RPBE//rev-vdW-DF2 gives solid tungsten formation via WCl5(g) + 5/2 CH3CH(CH3)OH(g) → W(s) + 5/2 CH3C(CH3)O(g) + 5 HCl(g) (remark: this method missed its lab check, putting depositions too far uphill) a reaction energy (electronic) of 2.01 eV, a reaction Gibbs energy at 200 °C with all gaseous species at partial pressures of 1 bar of -1.35 eV, a reaction Gibbs energy at 300 °C with all gaseous species at partial pressures of 1 bar of -1.92 eV and a reaction Gibbs energy at 400 °C with all gaseous species at partial pressures of 1 bar of -2.50 eV.
optB88-vdW//rev-vdW-DF2 gives the reaction Pt(MeCp)(CH3)3(g) + 4 chd(g) → Pt(s) + MeCpH(g) + 4 C6H6(g) + 2 H2(g) + 3 CH4(g) (MeCpH: 1-methylcyclopentadiene, chd: 1,3-cyclohexadiene) (remark: this method missed its lab check, putting depositions too far uphill) a reaction energy (electronic) of -4.20 eV, a reaction Gibbs energy at 200 °C with all gaseous species at partial pressures of 1 bar of -7.55 eV, a reaction Gibbs energy at 300 °C with all gaseous species at partial pressures of 1 bar of -8.13 eV and a reaction Gibbs energy at 400 °C with all gaseous species at partial pressures of 1 bar of -8.71 eV.
rev-vdW-DF2 gives the reaction Ru(EtCp)(dmpd)(g) + 29/2 O2(g) → Ru(s) + 14 CO2(g) + 9 H2(g) + H2O(g) (dmpd: 2,4-dimethylpentadienyl) (remark: this method missed its lab check, putting depositions too far uphill) a reaction energy (electronic) of -56.70 eV, a reaction Gibbs energy at 200 °C with all gaseous species at partial pressures of 1 bar of -62.59 eV, a reaction Gibbs energy at 300 °C with all gaseous species at partial pressures of 1 bar of -63.56 eV and a reaction Gibbs energy at 400 °C with all gaseous species at partial pressures of 1 bar of -64.56 eV.
RPBE//rev-vdW-DF2 gives the reaction Ni(Me-amd)2(g) + 4 SiH3Cl(g) → NiSi2(s) + 2 CH3NC(CH3)NCH2(g) + 2 SiCl2(g) + 7 H2(g) (Me-amd: N,N'-dimethylacetamidinate) (remark: this method missed its lab check, putting depositions too far uphill) a reaction energy (electronic) of 3.08 eV, a reaction Gibbs energy at 200 °C with all gaseous species at partial pressures of 1 bar of -1.08 eV, a reaction Gibbs energy at 300 °C with all gaseous species at partial pressures of 1 bar of -1.81 eV and a reaction Gibbs energy at 400 °C with all gaseous species at partial pressures of 1 bar of -2.56 eV.
rev-vdW-DF2 predicts that the reaction Ir(cod)Cp(g) + 23/5 N2H4(g) → Ir(s) + 46/5 HCN(g) + 11/2 H2(g) + 19/5 CH4(g) (cod: 1,5-cyclooctadiene) (remark: this method missed its lab check, putting depositions too far uphill) has a reaction energy (electronic) of 6.48 eV, a reaction Gibbs energy at 200 °C with all gaseous species at partial pressures of 1 bar of -5.00 eV, a reaction Gibbs energy at 300 °C with all gaseous species at partial pressures of 1 bar of -6.94 eV and a reaction Gibbs energy at 400 °C with all gaseous species at partial pressures of 1 bar of -8.89 eV.
RPBE//rev-vdW-DF2 gives the gas-to-solid reaction Ti(N(CH3)2)4(g) + 2 SiH4(g) → TiSi2(s) + 2 HN(CH3)2(g) + 2 CH3NCH2(g) + 4 H2(g) (remark: this method missed its lab check, putting depositions too far uphill) a reaction energy (electronic) of 1.73 eV, a reaction Gibbs energy at 200 °C with all gaseous species at partial pressures of 1 bar of -1.58 eV, a reaction Gibbs energy at 300 °C with all gaseous species at partial pressures of 1 bar of -2.21 eV and a reaction Gibbs energy at 400 °C with all gaseous species at partial pressures of 1 bar of -2.85 eV.
RPBE//rev-vdW-DF2 gives the reaction Rh(hfac)(CO)2(g) + 7/8 O2(g) → Rh(s) + 5/4 CF4(g) + 23/4 CO(g) + HF(g) (hfac: hexafluoroacetylacetonate) (remark: this method missed its lab check, putting depositions too far uphill) a reaction energy (electronic) of -0.32 eV, a reaction Gibbs energy at 200 °C with all gaseous species at partial pressures of 1 bar of -5.25 eV, a reaction Gibbs energy at 300 °C with all gaseous species at partial pressures of 1 bar of -6.18 eV and a reaction Gibbs energy at 400 °C with all gaseous species at partial pressures of 1 bar of -7.10 eV.
r2SCAN+rVV10//rev-vdW-DF2 predicts that the reaction Cu(dmap)2(g) → Cu(s) + Hdmap(g) + CH3N(CH3)CH2C(CH3)O(g) (Hdmap: 1-dimethylamino-2-propanol, dmap: 1-dimethylamino-2-propoxide) (remark: this method missed its lab check, putting depositions too far uphill) has a reaction energy (electronic) of -0.34 eV, a reaction Gibbs energy at 200 °C with all gaseous species at partial pressures of 1 bar of -1.45 eV, a reaction Gibbs energy at 300 °C with all gaseous species at partial pressures of 1 bar of -1.67 eV and a reaction Gibbs energy at 400 °C with all gaseous species at partial pressures of 1 bar of -1.89 eV.
optB88-vdW//rev-vdW-DF2 gives the gas-to-solid reaction forming one HfSi(s) from HfF4(g) and 3 SiH3N(CH3)2(g), with 3 CH3NCH2(g), 2 SiF2(g) and 6 H2(g) as by-products (remark: this method missed its lab check, putting depositions too far uphill) a reaction energy (electronic) of 7.09 eV, a reaction Gibbs energy at 200 °C with all gaseous species at partial pressures of 1 bar of 2.08 eV, a reaction Gibbs energy at 300 °C with all gaseous species at partial pressures of 1 bar of 1.20 eV and a reaction Gibbs energy at 400 °C with all gaseous species at partial pressures of 1 bar of 0.31 eV.
RPBE//rev-vdW-DF2 gives the reaction Zr(CH3O)(MeCp)2(CH3)(g) + 2/3 Si3H8(g) → ZrSi2(s) + MeCpH(g) + cyclo[C(CH2)CHCHCHCH](g) + 1/2 C2H4(g) + HCHO(g) + 11/3 H2(g) (MeCpH: 1-methylcyclopentadiene) (remark: this method missed its lab check, putting depositions too far uphill) a reaction energy (electronic) of 3.56 eV, a reaction Gibbs energy at 200 °C with all gaseous species at partial pressures of 1 bar of -0.25 eV, a reaction Gibbs energy at 300 °C with all gaseous species at partial pressures of 1 bar of -0.93 eV and a reaction Gibbs energy at 400 °C with all gaseous species at partial pressures of 1 bar of -1.62 eV.
rev-vdW-DF2 predicts that the reaction ZrBr4(g) + 13/6 [AlCl3]2(g) + 13/2 H2(g) → ZrAl3(s) + 4/3 AlBr3(g) + 13 HCl(g) (remark: this method missed its lab check, putting depositions too far uphill) has a reaction energy (electronic) of 15.31 eV, a reaction Gibbs energy at 200 °C with all gaseous species at partial pressures of 1 bar of 11.97 eV, a reaction Gibbs energy at 300 °C with all gaseous species at partial pressures of 1 bar of 11.28 eV and a reaction Gibbs energy at 400 °C with all gaseous species at partial pressures of 1 bar of 10.61 eV.
optB88-vdW//rev-vdW-DF2 predicts that MoF6(g) + 7/2 SiH2I2(g) → MoSi2(s) + 3/2 SiF4(g) + 7 HI(g) (remark: this method missed its lab check, putting depositions too far uphill) has a reaction energy (electronic) of -2.76 eV, a reaction Gibbs energy at 200 °C with all gaseous species at partial pressures of 1 bar of -5.16 eV, a reaction Gibbs energy at 300 °C with all gaseous species at partial pressures of 1 bar of -5.60 eV and a reaction Gibbs energy at 400 °C with all gaseous species at partial pressures of 1 bar of -6.04 eV.
r2SCAN+rVV10//rev-vdW-DF2 gives the reaction CoCp(CO)2(g) + 5 NH3(g) → Co(s) + 5 HCN(g) + 2 CO(g) + 15/2 H2(g) (remark: this method missed its lab check, putting depositions too far uphill) a reaction energy (electronic) of 12.85 eV, a reaction Gibbs energy at 200 °C with all gaseous species at partial pressures of 1 bar of 5.48 eV, a reaction Gibbs energy at 300 °C with all gaseous species at partial pressures of 1 bar of 4.33 eV and a reaction Gibbs energy at 400 °C with all gaseous species at partial pressures of 1 bar of 3.17 eV.
RPBE//rev-vdW-DF2 gives the reaction Ni(EtCp)2(g) + 3 Al(N(CH3)2)3(g) → NiAl3(s) + 23/2 C2H2(g) + 9 HCN(g) + 20 H2(g) (remark: this method missed its lab check, putting depositions too far uphill) a reaction energy (electronic) of 43.01 eV, a reaction Gibbs energy at 200 °C with all gaseous species at partial pressures of 1 bar of 12.19 eV, a reaction Gibbs energy at 300 °C with all gaseous species at partial pressures of 1 bar of 6.99 eV and a reaction Gibbs energy at 400 °C with all gaseous species at partial pressures of 1 bar of 1.73 eV.
rev-vdW-DF2 gives the reaction NiCl2(g) + SiH(CH3)3(g) → Ni(s) + SiCl(CH3)3(g) + HCl(g) (remark: this method missed its lab check, putting depositions too far uphill) a reaction energy (electronic) of -2.46 eV, a reaction Gibbs energy at 200 °C with all gaseous species at partial pressures of 1 bar of -2.25 eV, a reaction Gibbs energy at 300 °C with all gaseous species at partial pressures of 1 bar of -2.20 eV and a reaction Gibbs energy at 400 °C with all gaseous species at partial pressures of 1 bar of -2.16 eV.
r2SCAN+rVV10//rev-vdW-DF2 predicts that solid molybdenum formation via MoCl5(g) + 5/2 CH3OH(g) → Mo(s) + 5/2 HCHO(g) + 5 HCl(g) (remark: this method missed its lab check, putting depositions too far uphill) has a reaction energy (electronic) of 4.10 eV, a reaction Gibbs energy at 200 °C with all gaseous species at partial pressures of 1 bar of 0.95 eV, a reaction Gibbs energy at 300 °C with all gaseous species at partial pressures of 1 bar of 0.43 eV and a reaction Gibbs energy at 400 °C with all gaseous species at partial pressures of 1 bar of -0.08 eV.